DFT results

An O atom (neighbours Ga at 1.82 Å (which has 4 O), In at 2.12 Å (4 O), In at 2.18 Å (6 O), In at 2.47 Å (5 O); 3.09 Å from the defect) at an O vacancy holding one H (charge 0; as H on metal; the missing O was bonded to 2 In, 1 Ga and 1 Zn; nearest metals In at 2.1 Å, Zn at 2.2 Å, In at 2.3 Å, Ga at 3.2 Å and Ga at 3.4 Å) in amorphous InGaZnO4 (cooled at 270 K/ps) was studied in HSE06 on r²SCAN geometries (remark: a learned potential made the glass; it may ionize in a larger cell; this form is never the stable one in HSE06), where its s-like net spin within the atom's PAW radius equals 0.010 electrons and its p-orbital spin population in the atom's PAW sphere equals 0.044 electrons.